Calculated properties

Compound  Space group  Method  Reuss bulk modulus at 300 K from a machine-learning interatomic potential [GPa]  observed
Cl3 I1 Li4  Pm-3n  a learned potential, Reuss's bound at 300 K, on a structure that the potential relaxed and DFT didn't  24.9  -
Cu3 Mg2 O6 Ta1  C2/m  a learned potential, Reuss's bound at 300 K, on a structure that the potential relaxed and DFT didn't  118.9  -
Ge2 Mg1 Mn1 Ni4  Fd-3m  a learned potential, Reuss's bound at 300 K, on a structure that the potential relaxed and DFT didn't  136.5  -
Fe16 Ga7 Sc6  Fm-3m  a learned potential, Reuss's bound at 300 K, on a structure that the potential relaxed and DFT didn't  105.0  -
TiNi  Fd-3m  a learned potential, Reuss's bound at 300 K, on a structure that the potential relaxed and DFT didn't  150.7  TiNi (phase not stated): bulk modulus = 140 GPa
In5 Li5 Ni3 O15 Zn2  Imm2  a learned potential, Reuss's bound at 300 K, on a structure that the potential relaxed and DFT didn't  137.5  -
Al3 Os2 Re2  I4/mmm  a learned potential, Reuss's bound at 300 K, on a structure that the potential relaxed and DFT didn't  231.4  -
LiTi3N4  Cmmm  a learned potential, Reuss's bound at 300 K, on a structure that the potential relaxed and DFT didn't  231.7  -
Sc2InS4  C2/m  a learned potential, Reuss's bound at 300 K, on a structure that the potential relaxed and DFT didn't  35.1  -
As6 Pd1 Ru1  Pn-3  a learned potential, Reuss's bound at 300 K, on a structure that the potential relaxed and DFT didn't  125.6  -
Cu4 Hg2 Zn1  R-3  a learned potential, Reuss's bound at 300 K, on a structure that the potential relaxed and DFT didn't  96.8  -